Calculated properties

We ran r²SCAN on W substituting for Al at the Σ3 (112)[1-10] symmetric tilt grain boundary of L1₂ Al3Sc (solute coverage 0.61 atoms/nm²) and found that its shortest W–Al interatomic distance is 2.62 Å, its shortest W–Sc interatomic distance is 3.02 Å, its tungsten solute charge by Bader partitioning is -2.60 e and its additional expansion perpendicular to the boundary plane vs. the clean boundary is 0.02 Å.